Computed values

[revPBE] AgIn2Au in Cmmm (remark: doubtful: it includes the strain energy of another functional's geometry): enthalpy of formation = 0.09 eV per atom
[PET-OMat-S (machine-learned potential)] tetragonal BaPd2Bi2 in No. 123: enthalpy of formation = -0.49 eV per atom
[DFT-PBE] orthorhombic copper peroxide (CuO2) in No. 63 (remark: doubtful): enthalpy of formation = -0.03 eV per atom
[PBE+D3(BJ)] FeSe2 in Pa-3: enthalpy of formation = -0.43 eV per atom; vs observed: FeSe2 (Pnnm): formation enthalpy = -108.7 kJ/mol, or -0.37553 eV/atom (298 K)
[revPBE+D3(BJ)] trigonal CdZn5S5Se in No. 156: enthalpy of formation = -0.83 eV per atom
[SevenNet-l3i5 (machine-learned potential)] HfGeZr2Se8 in P-42m: enthalpy of formation = -0.88 eV per atom
[rVV10] WSnSe4 in P3m1: enthalpy of formation = -0.16 eV per atom
[DFT-PBE] monoclinic ordered Ge0.5Si0.5O2 in No. 5: enthalpy of formation = -2.18 eV per atom
[MACE-MPA-0 (machine-learned potential)] tetragonal SrBaHf2O6 in No. 123: enthalpy of formation = -3.52 eV per atom
[rVV10] orthorhombic AlBSb2 in No. 38: enthalpy of formation = 0.66 eV per atom
[PET-OMat-S (machine-learned potential)] monoclinic ordered Sn0.5Ge0.5 in No. 13: enthalpy of formation = 0.15 eV per atom
[PBE+U] orthorhombic Gd3Pd4Bi8 in No. 55: enthalpy of formation = -0.54 eV per atom
[DFT-PBEsol] monoclinic ordered Si0.5Ge0.5 in No. 8: enthalpy of formation = 0.01 eV per atom
[DFT-PBE] tetragonal La2ScAlO6 in No. 123: enthalpy of formation = -3.26 eV per atom
[DFT-PBEsol] monoclinic Li4Hg2SiGeO8 in No. 6: enthalpy of formation = -1.81 eV per atom
[SCAN] Si8C3Ge5 in Pm (remark: doubtful: it includes the strain energy of another functional's geometry): enthalpy of formation = 0.49 eV per atom
[DFT-PBEsol] tetragonal IrCoSi4 in No. 123: enthalpy of formation = -0.55 eV per atom
[PET-OMAD-S+D3(BJ) (machine-learned potential)] Sn2S3Se in P3m1: enthalpy of formation = -0.53 eV per atom
[DFT-r2SCAN] tetragonal Sr2TiTaO6 in No. 123 (remark: doubtful: it includes the strain energy of another functional's geometry): enthalpy of formation = -3.36 eV per atom
[PW91] monoclinic YScAl2O6 in No. 14 (remark: doubtful: it includes the strain energy of another functional's geometry): enthalpy of formation = -3.19 eV per atom
[DFT-PBEsol] LaCoO2S in Pmm2: enthalpy of formation = -1.97 eV per atom
[revTPSS] T′-lanthanum cuprate (remark: doubtful: it includes the strain energy of another functional's geometry): enthalpy of formation = -2.63 eV per atom
[DFT-PBEsol] tetragonal CaOsO3 in No. 140 (remark: doubtful: it includes the strain energy of another functional's geometry): enthalpy of formation = -1.78 eV per atom
[SCAN] orthorhombic Rb2PbPBr in No. 65: enthalpy of formation = -0.71 eV per atom